Simulation summary

Q: What does GGA-PBE give for Al₂B₆Cu (R-3m)?
A: The density is 3.932 g/cm³, the mean distance to the nearest neighbour is 1.952 Å, the lattice constant a is 5.223 Å, the lattice constant c is 9.781 Å and the mean distance from the Cu site to its 12 nearest neighbours is 2.385 Å.